Calculated properties

wurtzite GaN (P63mc), interstitial Pt, charge +2, atom: Ga with 3 N at 1.86 to 2.08 Å and 1 Pt at 2.32 Å, 2.3 Å from the defect
functional: HSE06 ΔSCF on r²SCAN geometries
remark: such values missed their lab check, which had only other elements
core-level Ga 2p binding-energy shift (relative to the perfect crystal): 1.50 eV